{"formula": "LiBeSb", "sg": "P4/nmm", "xc": "PBEsol+D3(BJ)", "orientationally averaged effective hole mass (harmonic average) [m_e]": 0.222}
{"formula": "CaMg₃S₄", "sg": "Pm3̄m", "xc": "PBEsol", "mass per unit volume [g/cm3]": 2.664, "average nearest-neighbor distance [angstrom]": 2.659, "unit-cell parameter a [angstrom]": 5.318, "average distance between Ca and its 6 nearest neighbours [angstrom]": 2.659, "average distance between Mg and its 6 nearest neighbours [angstrom]": 2.659}